DFT results

formula  system  functional  remark  result
O vacancy with 2 N in place of 2 O beside it near the interface of amorphous Al2O3 on β-Ga2O3(-201)  1.1 Å inside β-phase Ga2O3 from interface #1  HSE06  one site in one model; the defect moves or rebonds away from this site; a broken-symmetry spin state  total spin magnetisation in charge state +2 0.00 Bohr magnetons; peak single-atom spin from Hirshfeld population analysis, on N, in the +2 charge state 0.77 Bohr magnetons
Be-substituted BP (F-43m, B-site dopant fraction 6.25%, dopant concentration 2.7×10²¹ cm⁻³)  periodic dopant array, charge state q = 0, cell fixed to the undoped r2SCAN lattice, local symmetry -43m  r2SCAN  not checked against measurements  ⟨dNN⟩ around Be 2.046 Å; Be off-center displacement 0.00 Å; mean NN distance dNN of the replaced atom (undoped host) 1.964 Å
ScF3(100) at its sixfold site  reaction Sc(NMe2)2* + F* + Ga(NMe2)3(g) → Sc(NMe2)3* + GaF(NMe2)2(g) at a top Sc atom (originally bonded to 6 F), 1.62 nm² cell  HSE06-D3(BJ)//r2SCAN+rVV10  not checked against measurements; a state may be metastable  reaction energy of the ligand's uptake 1.49 eV
ZrO2 in the tetragonal P42/nmc structure with Ga replacing 6.25% of the cations, charge-balanced by vacancies on 1.56% of the O sites  0% biaxial strain relative to the polar phase's (111) plane, lowest-energy orientation for this phase, one Zr30Ga2O63 SQS cell  HSE06 on r2SCAN+rVV10 geometries  the same calculation in r2SCAN+rVV10 missed its lab check  energy difference from the polar Pca2_1 film, E − E_film(Pca2_1) 3.5 meV per formula unit
amorphous In-Zn oxide (In:Zn = 2:1)  O atom (bonded to 4 In; 3.50 Å from the defect) at interstitial H (charge -1; as H on metal; nearest metals Zn at 1.7 Å, In at 1.9 Å, Zn at 2.8 Å, Zn at 3.0 Å and Zn at 3.4 Å)  LAK on r2SCAN geometries  such values missed their lab check; a learned potential made the glass; usually not the lowest form at this charge; includes a lasting rearrangement of the glass  ¹⁷O quadrupole coupling C_Q (eQV_zz/h) -2.45 MHz
a 6-atom Zn cluster on bare β-Si3N4(0001)  lowest form found, unreacted with the surface  rev-vdW-DF2  the same calculation in r2SCAN+rVV10 missed its lab check; the surface is metastable, as it has a lower form; the flat form isn't level  energy per atom relative to the bulk metal -0.41 eV; average binding energy per atom of the supported cluster, free-atom reference (positive = bound) 1.51 eV; E_frag (4 + 2 atoms, fragments adsorbed) 0.54 eV; E_frag (3 + 3 atoms, fragments adsorbed) -1.57 eV
reaction Al(CH3CH(CH2)CH3)2(Me-amd)* → Al(CH3CH(CH2)CH3)(Me-amd)* + CH3CH(CH2)CH3* on Al-terminated NiAl(100)  Me-amd: N,N'-dimethylacetamidinate  r2SCAN+rVV10//rev-vdW-DF2  this method puts whole depositions too far uphill  ΔE of reaction with adsorbates at infinite separation -0.88 eV
elementary step (CH3)2NNH2* → N(CH3)2* + NH2* over Ir(111) in the presence of 2.9 preadsorbed PF3 species per nm²  lateral cell area: 1.03 nm²  harmonic transition-state theory on RPBE//rev-vdW-DF2  any barrier to entering the layer is left out; may be too fast, as any rise to the separated fragments isn't counted  common logarithm of the reaction probability per surface collision from the gas phase at 300 °C, layer blocking not included -4.5
a-Ga-Zn-O (cation ratio Ga:Zn = 1:1)  O atom (bonded to 1 Ga and 2 Zn; 3.27 Å from the defect) at interstitial H (charge -1; as a hydroxyl; nearest metals Ga at 2.5 Å, Zn at 2.6 Å, Zn at 2.8 Å, Zn at 2.8 Å and Ga at 3.1 Å)  r2SCAN  not checked against measurements; a learned potential made the glass; metals trap two of the electrons; includes a lasting rearrangement of the glass; without the cell's charged background, about 0.2 eV higher per unit of positive charge; with the core hole its sign may differ  initial-state oxygen 1s core-electron binding energy minus its mean value in the film without defects -0.19 eV; initial-state ΔBE(O 1s) vs. the same atom without the defect 0.14 eV
sapphire (Al2O3)  Ag_Al defect, charge -1, spin 1/2, about C1 symmetry, nucleus: O with 3 Al at 1.77 to 1.89 Å and 1 Ag at 2.10 Å, 2.1 Å from the atom with the most spin  DD-PBE0 on HSE06 geometries  -  ¹⁷O isotropic hyperfine coupling constant -7.96 MHz; anisotropic part b of the ¹⁷O hyperfine interaction (A∥ = a_iso + 2b) -5.08 MHz; nuclear quadrupole coupling constant of ¹⁷O 2.09 MHz; net unpaired spin inside the atomic Voronoi polyhedron 0.022 electrons
amorphous Ga2O3  one triplet O2 molecule, at one cell's bottleneck, centred 2 Å from the nearest atom of the undisturbed glass, closest contact O to Ga 2.14 Å  rev-vdW-DF2 on r2SCAN+rVV10 geometries  not checked against measurements; a learned potential made the glass; bonds of the glass change; the search can miss sites where the gas takes an electron or reacts; the gas only turns or shifts at the saddle; a lower path may be missing  gas permeation barrier, taken as the maximum insertion energy along the easiest path through the glass with respect to the free gas 3.70 eV; ETS − E_min for diffusion (TS: highest point of the easiest path through the glass, min: lowest-energy site) 2.91 eV
bare AlN(10-10)  ordered monolayer of the carboxylic acid C12H24O3 (R-COOH → RCOO* + H*, R = 11-hydroxyundecyl, H* on a surface anion), 3.24 molecules per nm², 1 per cell  BEEF-vdW on rev-vdW-DF2 geometries  not checked against measurements  grafting energy per molecule from the vapour onto the ungrafted surface (favourable when negative) -5.13 eV